At the r²SCAN on r²SCAN+rVV10 geometries level, a slab model of the orthorhombic Pca21 HfO2 (001) surface (free-standing, 6 cation layers) (polar axis c, 1×2 cell, with 2 × (OH⁻ added on the positive face and H⁺ added on the negative face), doped with 2 Nd for Hf and 1 O vacancy per 52 Å² cell, dopants in the outermost cation layer at the polarization's positive face) (remark: not checked against measurements; sensitive to the arrangement of H) shows an E_vac offset change vs. undoped film (P+ face minus P− face) of -0.40 eV.